compound; symmetry; system; method; γ_surf [J/m^2]
YTi2Al4; I4/mmm; (100) surface, 3.4 Å film; DFT (r2SCAN); 1.84